Calculated properties

- LiPoO2Br (P2_1/m): GGA-PBEsol formation energy from the elements -1.34 eV per atom
- ScPdIn5 (P4/mmm), Ta_Sc center, 1 in 4: WC DOS within ~0.4 eV of EF 0.468 states/eV per atom
- ScGeSb3Te7 (P3m1), Zn_Sb center (site 3 of 3), 1 in 9: HSE (remark: doubtful) net μ_spin per cell 0.500 μB, maximum local spin moment 0.106 μB
- HfTi6Sn4 (R-3m), neutral Va_Hf center, 44-atom cell: HSE DOS within ~0.4 eV of EF 0.718 states/eV per atom
- CoRuPt2Ni6Al6 (Imm2): SOGGA DOS within ~0.4 eV of EF 0.653 states/eV per atom, ΔH_mix relative to CoPtNi3Al3 (Amm2) and RuPtNi3Al3 (Amm2) 1.223 meV atom⁻¹
- YB2C (Pbam): PET-OMat-S (machine-learned potential) average volume per atom 10.7 A^3/atom
- ZnCdHg2Te4 (Cm): Stillinger-Weber (force field) modulus of rigidity (Hill average) 17.18 GPa, VRH Young's modulus 45.73 GPa, maximum phonon frequency at Γ (simulation cell) 256.9 cm⁻¹, ΔH_mix relative to CdHgTe2 (P3m1) and ZnHgTe2 (P3m1) 1.035 meV atom⁻¹, Poisson's ratio νH in the Hill approximation 0.331, longitudinal sound velocity vl (polycrystalline) 3.119 km/s
- Zn2In2S5 (R3m), Br_S center (next to 1 Zn), 1 in 20: HSE06+D3(BJ) computed largest gap near EF 0.884 eV, computed highest occupied to lowest unoccupied eigenvalue gap 0.000 eV [experiment: undoped Zn2In2S5 (IIIa, R3m): band gap = 2.62 eV (300 K, direct, E perpendicular to c, reflection)]
- Y2HfN3 (P-3m1): HSE DOS within ~0.4 eV of EF 0.157 states/eV per atom
- Na2BaSiSe4 (I-42m), neutral Va_Na center, 32-atom cell, from the pure elements: r²SCAN ΔEf 3.11 eV
- Ti4Al5 (I4/mmm), (110) surface, 12.2 Å film: OFR2 computed band gap Eg 0.00 eV
- Hf3ZrCo4 (R-3m), neutral Co_Zr center, 32-atom cell: r²SCAN DOS within ~0.4 eV of EF 0.420 states/eV per atom, spin polarization near EF 63.54 %, net μ_spin per cell 17.25 μB, maximum local spin moment 2.148 μB
- Mg2AuAg (Fm-3m), (110) surface, 11.5 Å film: GGA-PBEsol DOS within ~0.2 eV of EF 0.364 states/eV per atom
- YAu4Sn (P4/mmm): PET-OMat-S (machine-learned potential) average volume per atom 21.0 A^3/atom
- BaLaPd2Sb2 (P-3m1), neutral Pd_La center, 24-atom cell, from the pure elements: HSE (remark: doubtful: it includes the strain energy of another functional's geometry) ΔEf 4.65 eV
- MgBe2Te3 (Cc), Au_Be center (site 1 of 2), 1 in 12: MS1 (remark: doubtful: it includes the strain energy of another functional's geometry) substitutional energy 1.41 eV
- Ag7Sn3 (C2/m): PET-OMat-S (machine-learned potential) modulus of rigidity (Hill average) 14.44 GPa, VRH Young's modulus 40.56 GPa, Poisson's ratio νH in the Hill approximation 0.404, longitudinal sound velocity vl (polycrystalline) 3.119 km/s, polycrystalline transverse sound velocity 1.250 km/s, Debye characteristic temperature from elastic data 155.4 K
- NiAu2Sn4 (C2/m), (001) surface, 11.5 Å film: r²SCAN DOS within ~0.2 eV of EF 0.397 states/eV per atom
- Ge2As2Te5 (P-3m1), Pt_Te center (next to 3 As), 20% Pt: r2SCAN+rVV10 a 4.079 angstrom, c-axis length 15.58 angstrom, average distance from the dopant site to its 3 nearest neighbors 2.605 angstrom, relative change in volume per atom -9.065 %
- Cd5S2Se3 (Imm2), (100) surface, 8.5 Å film: HSEsol computed smallest valence-to-conduction band gap at the same k-point 2.305 eV
- Cd4Hg3Se3Te4 (Cm): HSE computed largest gap near EF 0.346 eV, computed highest occupied to lowest unoccupied eigenvalue gap 0.346 eV
- CrIr7 (Fm-3m), Ni substituting for Cr, 1 in 4: r²SCAN (remark: doubtful) substitutional energy 0.97 eV
- ScNbO4 (scandium niobate) (C2/c), (010) surface, 15.7 Å film: r²SCAN (remark: doubtful: the cells may differ in a second way, such as a distortion that only some of them made, so their differences needn't come from the stated change) E_vac − E_VBM 7.16 eV
- MgZnLa2Sn2 (Immm): PET-OMat-S (machine-learned potential) modulus of rigidity (Hill average) 30.33 GPa, VRH Young's modulus 76.19 GPa, ΔH_mix relative to MgLaSn (I4/mmm) and ZnLaSn (I4/mmm) 1.563 meV atom⁻¹, Poisson's ratio νH in the Hill approximation 0.256, longitudinal sound velocity vl (polycrystalline) 3.918 km/s, polycrystalline transverse sound velocity 2.244 km/s